r2SCAN+U run on Ba2CrFeO5 (P-62m) finished: calculated least direct gap = 1.94 eV
HSE06 hybrid DFT run on BeCN2 (I-42d) finished: calculated least direct gap = 5.82 eV
r2SCAN meta-GGA run on B4Si3 (P2/m) finished: calculated least direct gap = 0.56 eV
HSE06 hybrid DFT run on Cl6ReZn (P-31c) finished: calculated least direct gap = 2.82 eV